Simulation summary

AMSET without the carriers' screening of phonons (r2SCAN's bands fitted to HSE06's, with spin-orbit coupling) predicts that KCuTe [P6_3/mmc, hexagonal] has a POP share of the total electron scattering rate at 600 K (pure crystal) of 97 %, a ratio of the maximum n-type power factor along the best axis to the worst-axis power factor at the same carrier concentration (AMSET, 600 K) of 1.8, a peak n-type thermoelectric power factor S²σ at 600 K along the most favorable axis, from AMSET of 4.5 μW/(cm K²), an AMSET n-type conductivity at 600 K for n = 10¹⁹ cm⁻³ of 105 S/cm and a μn from AMSET at 600 K and 10¹⁹ electrons/cm³ of 66 cm2/V·s. AMSET without the carriers' screening of phonons (r2SCAN's bands fitted to HSE06's, with spin-orbit coupling) gives Hf2N2S [Immm, orthorhombic] a POP share of the total electron scattering rate at 600 K (pure crystal) of 93 %, a ratio of the maximum n-type power factor along the best axis to the worst-axis power factor at the same carrier concentration (AMSET, 600 K) of 2.6, a peak n-type thermoelectric power factor S²σ at 600 K along the most favorable axis, from AMSET of 26.3 μW/(cm K²), an AMSET n-type conductivity at 600 K for n = 10¹⁹ cm⁻³ of 20 S/cm and a μn from AMSET at 600 K and 10¹⁹ electrons/cm³ of 12 cm2/V·s. AMSET without the carriers' screening of phonons (r2SCAN's bands fitted to HSE06's, with spin-orbit coupling) gives Ta2Pd3Se8 [Pbam] a POP share of the total electron scattering rate at 600 K (pure crystal) of 91 %, a ratio of the maximum n-type power factor along the best axis to the worst-axis power factor at the same carrier concentration (AMSET, 600 K) of 4.0, a peak n-type thermoelectric power factor S²σ at 600 K along the most favorable axis, from AMSET of 47.6 μW/(cm K²), an AMSET n-type conductivity at 600 K for n = 10¹⁹ cm⁻³ of 71 S/cm and a μn from AMSET at 600 K and 10¹⁹ electrons/cm³ of 44 cm2/V·s. AMSET without the carriers' screening of phonons (r2SCAN's bands fitted to HSE06's, with spin-orbit coupling) predicts that AgZnGaSe3 [Cm] has a POP share of the total electron scattering rate at 600 K (pure crystal) of 96 %, a ratio of the maximum n-type power factor along the best axis to the worst-axis power factor at the same carrier concentration (AMSET, 600 K) of 1.4, a peak n-type thermoelectric power factor S²σ at 600 K along the most favorable axis, from AMSET of 6.0 μW/(cm K²), an AMSET n-type conductivity at 600 K for n = 10¹⁹ cm⁻³ of 228 S/cm and a μn from AMSET at 600 K and 10¹⁹ electrons/cm³ of 143 cm2/V·s. AMSET without the carriers' screening of phonons (r2SCAN's bands fitted to HSE06's, with spin-orbit coupling) predicts that Li2Sn2Se3 [C2/m] has a POP share of the total electron scattering rate at 600 K (pure crystal) of 99 %, a ratio of the maximum n-type power factor along the best axis to the worst-axis power factor at the same carrier concentration (AMSET, 600 K) of 2.7, a peak n-type thermoelectric power factor S²σ at 600 K along the most favorable axis, from AMSET of 4.3 μW/(cm K²), an AMSET n-type conductivity at 600 K for n = 10¹⁹ cm⁻³ of 48 S/cm and a μn from AMSET at 600 K and 10¹⁹ electrons/cm³ of 30 cm2/V·s. AMSET without the carriers' screening of phonons (r2SCAN's bands fitted to HSE06's, with spin-orbit coupling) predicts that K2CuTaSe4 [Fddd] has a POP share of the total electron scattering rate at 600 K (pure crystal) of 99 %, a ratio of the maximum n-type power factor along the best axis to the worst-axis power factor at the same carrier concentration (AMSET, 600 K) of 3.6, a peak n-type thermoelectric power factor S²σ at 600 K along the most favorable axis, from AMSET of 2.9 μW/(cm K²), an AMSET n-type conductivity at 600 K for n = 10¹⁹ cm⁻³ of 1 S/cm and a μn from AMSET at 600 K and 10¹⁹ electrons/cm³ of 1 cm2/V·s. AMSET without the carriers' screening of phonons (r2SCAN's bands fitted to HSE06's, with spin-orbit coupling) gives Sb2S3 [Pnma] a POP share of the total electron scattering rate at 600 K (pure crystal) of 95 %, a ratio of the maximum n-type power factor along the best axis to the worst-axis power factor at the same carrier concentration (AMSET, 600 K) of 25.4, a peak n-type thermoelectric power factor S²σ at 600 K along the most favorable axis, from AMSET of 20.3 μW/(cm K²), an AMSET n-type conductivity at 600 K for n = 10¹⁹ cm⁻³ of 17 S/cm and a μn from AMSET at 600 K and 10¹⁹ electrons/cm³ of 11 cm2/V·s. AMSET without the carriers' screening of phonons (r2SCAN's bands fitted to HSE06's, with spin-orbit coupling) predicts that BaLaCuTe3 [Pnma, orthorhombic] has a POP share of the total electron scattering rate at 600 K (pure crystal) of 98 %, a ratio of the maximum n-type power factor along the best axis to the worst-axis power factor at the same carrier concentration (AMSET, 600 K) of 3.9, a peak n-type thermoelectric power factor S²σ at 600 K along the most favorable axis, from AMSET of 7.2 μW/(cm K²), an AMSET n-type conductivity at 600 K for n = 10¹⁹ cm⁻³ of 24 S/cm and a μn from AMSET at 600 K and 10¹⁹ electrons/cm³ of 15 cm2/V·s.